1. Ag8Si (space group I4/mmm): r²SCAN E_form 0.10 eV atom⁻¹
2. HfPtCuIn (space group F-43m): MS2 (remark: doubtful: it includes the strain energy of another functional's geometry) E_form -0.60 eV atom⁻¹
3. ordered Mg0.5Cd0.5CoNiIn (space group P-4m2), 8 GPa: HSE net spin moment 0.42 Bohr magnetons per atom
4. RbCaCl3 (space group P4/mbm): PBE0 calculated band gap 7.20 eV
5. C2BrNO (space group P-1), on the lattice of C2ClNO: MGGAC calculated band gap 3.23 eV
6. MnCl2 (space group P4/nbm): HSE average electron effective mass 0.76 m_e
7. IrNi2AgO6 (space group R3): r2SCAN+rVV10 (remark: doubtful) average volume per atom 10.5 Å^3/atom
8. CdHgZn3Se5 (space group Imm2), +2% biaxial strain in the (001) plane: MACE-MPA-0+D3(BJ) (machine-learned potential) average volume per atom 25.5 Å^3/atom